Task: estimate the DFT-r2SCAN result for Dy2RuB6 (#55).
Answer: L* 75, CIE 1976 a* coordinate -1, CIELAB b* 2 and CIELAB chroma C* 2

Q: What does DFT-r2SCAN give for ordered Hf0.75Zr0.25Pt3 (#123)?
A: The L* is 79, the CIE 1976 a* coordinate is 6, the CIELAB b* is -3 and the CIELAB chroma C* is 7.

Q: What does DFT-r2SCAN give for ScHf2Rh3 (P4/mmm)?
A: The L* is 69, the CIE 1976 a* coordinate is 12, the CIELAB b* is 10 and the CIELAB chroma C* is 16.

Task: estimate the DFT-r2SCAN result for Sr2Pd6ZnSi (#12).
Answer: L* 77, CIE 1976 a* coordinate 2, CIELAB b* -2 and CIELAB chroma C* 2

Q: What does DFT-r2SCAN give for MgPt2Au8 (#12)?
A: The L* is 82, the CIE 1976 a* coordinate is 0.00, the CIELAB b* is 6 and the CIELAB chroma C* is 6.

Task: estimate the r2SCAN+rVV10 result for As8Se9 (#166).
Answer: L* 83, CIE 1976 a* coordinate -1, CIELAB b* -5 and CIELAB chroma C* 5

Q: What does r2SCAN+rVV10 give for Y5AuTe4 (I4/m)?
A: The L* is 62, the CIE 1976 a* coordinate is 5, the CIELAB b* is 7 and the CIELAB chroma C* is 9.

Task: estimate the DFT-r2SCAN result for Tb2Ni2In (#127).
Answer: L* 79, CIE 1976 a* coordinate 1, CIELAB b* 2 and CIELAB chroma C* 2

Q: What does DFT-r2SCAN give for HfTiPd4 (C2/m)?
A: The L* is 73, the CIE 1976 a* coordinate is 2, the CIELAB b* is -3 and the CIELAB chroma C* is 4.

Task: estimate the r2SCAN+rVV10 result for Sr6RhAu (#12).
Answer: L* 80, CIE 1976 a* coordinate 3, CIELAB b* 8 and CIELAB chroma C* 8

Q: What does DFT-r2SCAN give for ordered Zr0.5Ti0.5Ga3 (#123)?
A: The L* is 78, the CIE 1976 a* coordinate is 0.00, the CIELAB b* is -3 and the CIELAB chroma C* is 3.

Task: estimate the DFT-r2SCAN result for Mn2VGe (#225).
Answer: L* 78, CIE 1976 a* coordinate 2, CIELAB b* 2 and CIELAB chroma C* 3